hybrid DFT (HSE06) gives the Rb$_2$Ag(SCN)$_3$(010) surface in P2$_1$/c, no. 14 (terminated by Rb over N, from the bulk band edges) an electron affinity of 0.94 eV.
r2SCAN with HSE06 band edges predicts that interstitial H in Cu$_2$CdSiS$_4$ in Pmn2$_1$, no. 31 (in the growth environment that most promotes this defect) has a ΔH$_f$ (E$_F$ = E$_{VBM}$ + E$_g$/2) of 2.01 eV.
DFT (r2SCAN) predicts that the Ba$_3$Pt$_4$In$_4$(100) surface in Immm, no. 71 (terminated by Ba$_3$Pt$_4$In$_4$ over Ba$_3$Pt$_4$In$_4$) has a workfunction of 3.14 eV.
DFT (r2SCAN) predicts that the YbRhSn(0001) surface in P$\bar{6}$2m, no. 189 (terminated by Rh$_2$Sn$_3$ over Yb$_3$Rh and, on the other side, terminated by Yb$_3$Rh over Rh$_2$Sn$_3$) has a surface energy averaged over both terminations of 1.38 J/m^2 and an average tensile surface stress (τ$_{11}$ + τ$_{22}$)/2 of 0.4 N/m.
DFT (r2SCAN) gives the TaMoN(100) surface in P4/nmm, no. 129 (terminated by TaMoN over TaMoN) a surface formation energy of 3.39 J/m^2.
hybrid DFT (HSE06) predicts that a vacancy on the In sublattice in InAlO$_3$ in P6$_3$/mmc, no. 194 has a charge-state transition level (-2/-3) referenced to the VBM of 1.76 eV and a charge-state transition level (-2/-3) under the CBM of 2.30 eV.
r2SCAN+rVV10 with HSE06 band edges gives a vacancy on the Sn sublattice in Mg$_2$SnSiAs$_4$ in I$\bar{4}$, no. 82 (remark: further charges may be stable) a charge-state transition level (+2/+1) referenced to the VBM of 0.49 eV, a charge-state transition level (+2/+1) under the CBM of 1.40 eV, a charge-state transition level (+1/0) referenced to the VBM of 0.63 eV and a charge-state transition level (+1/0) under the CBM of 1.26 eV.
r2SCAN+rVV10 with HSE06 band edges predicts that a native Mg interstitial in ordered Mg$_{0.75}$Zn$_{0.25}$Se in P$\bar{4}$3m, no. 215 has a number of unpaired electrons (q = +2) of 0.00, a number of unpaired electrons (q = +1) of 1 and a number of unpaired electrons (q = 0) of 0.00.
DFT (r2SCAN) predicts that the Cu$_4$P$_3$Se$_4$(101) surface in P$\bar{1}$, no. 2 (terminated by CuSe over P) has a mean of the two principal surface stresses (tension positive) of 0.3 N/m.
r2SCAN+rVV10 predicts that the ordered Mg$_{0.2}$Hg$_{0.8}$S(1110) surface in I$\bar{4}$m2, no. 119 (terminated by MgHg$_4$S$_5$ over MgHg$_4$S$_5$) has a surface formation energy of 0.44 J/m^2.
hybrid DFT (HSE06) gives the Sr$_3$Nb$_2$O$_8$(01$\bar{1}$2) surface in R$\bar{3}$m, no. 166 (terminated by O over SrO, from the bulk band edges) an ionisation energy of 6.89 eV.
hybrid DFT (HSE06) predicts that the farringtonite-type Co$_3$(PO$_4$)$_2$(011) surface in P2$_1$/c, no. 14 (terminated by O (out of PO) over Co, O, P (out of PO) and O, from the bulk band edges) has an electron affinity of 3.04 eV.
r2SCAN with HSE06 band edges gives substitutional N on the S site in ordered ZnSe$_{0.75}$S$_{0.25}$ in P$\bar{4}$3m, no. 215 (in the growth environment that most promotes this defect) a formation energy at the VBM for charge state +1 of 3.23 eV, a formation energy at the VBM for charge state 0 of 2.76 eV and a formation energy at the VBM for charge state -1 of 2.88 eV.
DFT (r2SCAN) predicts that the LaPd$_2$Si$_2$(101) surface in I4/mmm, no. 139 (terminated by a half layer of La over Pd) has an out-of-plane displacement of outer lanthanum atoms (positive away from the slab centre) of -0.23 Å.
CCSD(T) embedded in RPA+ gives Co diffusing interstitially in HfO$_2$ (monoclinic, q=0, unpaired electrons: 1) (remark: The program warned of embedding_open_shell_cut and embedding_orbital_count_uncertain; this method missed its lab check) an activation energy for migration in the (1 0 0) plane of 2.10 eV.
hybrid DFT (HSE06) gives the TaS$_4$(010) surface in C2/c, no. 15 (terminated by S over 2 S, from the bulk band edges) an ionisation energy of 4.53 eV.